Computed values

PBE0-D3(BJ) run on gas-phase reaction SiH3(NsBu2) + NH3 → SiH3(NH2) + HNsBu2 finished: magnitude of the transition state's imaginary frequency = 1301 cm-1, N-H distance in the transition state (breaking bond) = 1.328 Å, Si-N distance in the transition state (breaking bond) = 1.897 Å, N-H distance in the transition state (forming bond) = 1.249 Å, Si-N distance in the transition state (forming bond) = 2.048 Å
PBE0-D3(BJ) run on gas-phase reaction Ta(NMe2)5 + H2O → Ta(NMe2)4(OH) + HNMe2 finished: magnitude of the transition state's imaginary frequency = 320 cm-1, O-H distance in the transition state (breaking bond) = 1.079 Å, Ta-N distance in the transition state (breaking bond) = 2.223 Å, N-H distance in the transition state (forming bond) = 1.501 Å, Ta-O distance in the transition state (forming bond) = 2.332 Å